formula; case; theory; calculated band gap [eV]
Bi₂Sb₂Se₃S₃; 2D form; HSE06@PBE; 1.06